Simulation summary

Crystal; Space group; Method; Remark; Result
platinum(111)/lanthanum oxide (0001) interface; -; r2SCAN+rVV10; this method failed a lab check: a work of adhesion's change between two substrates; equilibrium wetting angle θ_eq 110 °
SrGa6Al6O19; P63/mmc; DFT (r2SCAN); -; heat of formation -2.76 eV per atom
monolayer MoTe2 on VSe2; -; r2SCAN+rVV10 with HSE06 band edges; this method failed a lab check: a barrier's change between two contacts, against spectra; "Schottky barrier Φ_n 1.19 eV; Schottky barrier Φ_p 0.189 eV"
rhombohedral cadmium chloride (0001) on rhombohedral bismuth telluride (0001); -; r2SCAN+rVV10 with HSE06 band edges; -; "VBO (film relative to the substrate) -3.41 eV; CBO (film relative to the substrate) 1.19 eV"
tetragonal magnesium fluoride (110) on cubic iron monosilicide (100); -; r2SCAN+rVV10 with HSE06 band edges; -; "VBO (film relative to the substrate) -6.43 eV; CBO (film relative to the substrate) 1.75 eV"
monoclinic niobium pentoxide (100)/monoclinic tantalum pentoxide (100) junction; -; r2SCAN+rVV10; -; "work per unit area to separate the interface into two free surfaces 2.44 J m⁻²; shortest film–substrate distance 2.11 Å; dipole-induced potential shift at the interface -0.192 eV"
Fm-3m Al(100) on Fm-3m LiI(100); -; r2SCAN+rVV10 with HSE06 band edges; this method failed a lab check: a barrier's change between two metals on one substrate; "Schottky barrier Φ_n 2.81 eV; Schottky barrier Φ_p 2.15 eV"
orthorhombic molybdenum trioxide (100) on cubic cesium lead bromide (100); -; r2SCAN+rVV10 with HSE06 band edges; -; "VBO (film relative to the substrate) -2.80 eV; CBO (film relative to the substrate) -0.616 eV"